Computed values

With GGA-PBE, we obtain for Sn9Mn2Dy3 (Immm) a formation energy of -0.18 eV per atom.
With BLYP, we obtain for SnPdAg2 (Pm) (remark: doubtful: it includes the strain energy of another functional's geometry) a formation energy of -0.03 eV per atom.
Calculations on HfLa2N2O2 (P-6m2) with GGA-PBE yield a formation energy of -2.20 eV per atom.
Calculations on ordered Ge0.5Si2.5N4 (I-4) with PET-OMat-S+D3(BJ) (machine-learned potential) yield a formation energy of -1.03 eV per atom.
Calculations on orthorhombic niobium oxide phosphate (Pnma) with MACE-MPA-0+D3(BJ) (machine-learned potential) yield a formation energy of -2.60 eV per atom.
With DFT-LDA, we obtain for Al2CuCo (Cmmm) a formation energy of -0.31 eV per atom.
Calculations on BiPb2AlO6 (Fm-3m) with DFT-LDA (remark: doubtful: it includes the strain energy of another functional's geometry) yield a formation energy of -1.68 eV per atom.
With PET-MAD-S 1.6 (machine-learned potential), we obtain for AlY3Sc3N7 (Cm) a formation energy of -1.91 eV per atom.